Calculated properties

According to optB86b-vdW, Re3VS5Se3 in P3m1 has an electronic density of states near the Fermi level (within about 0.4 eV) of 0.759 states/eV per atom and a maximum local spin moment of 0.001 Bohr magnetons. At the r2SCAN+SOC level, TiMo₂SnSe₈ in C2/m, No. 12 (-3% uniaxial strain along [001]) shows an electronic density of states near the Fermi level (within about 0.4 eV) of 0.476 states/eV per atom. At the LDA level, Ge₄S₅Te₃ in Pm, No. 6 shows an electronic density of states near the Fermi level (within about 0.4 eV) of 0.347 states/eV per atom. At the r²SCAN level, Ti7CoSi8 in Pm shows an electronic density of states near the Fermi level (within about 0.4 eV) of 0.533 states/eV per atom.